Calculations on HfTi2Al2 (P4/mbm) with DFT (r2SCAN) yield a largest spin moment within a sphere of 0.85 μB.
Calculations on Sr$_3$Ti$_2$O$_6$ (Immm, #71) with r²SCAN+U yield a largest spin moment within a sphere of 0.43 μB.
Calculations on Gd$_6$C$_3$Cl$_5$ (C2/m, #12) with DFT (r2SCAN) yield a largest spin moment within a sphere of 7.01 μB.
With r²SCAN+U, we obtain for KAcCoO$_4$ (P2$_1$/m, #11) a largest spin moment within a sphere of 2.95 μB.